Computed values

crystal	space group	case	measured	functional	calculated minimum direct energy gap [eV]
TiO2	Pca21	on the lattice of ZrO2	unstrained TiO2 (anatase, I41/amd): smallest direct gap 3.5 eV	r2SCANh	3.454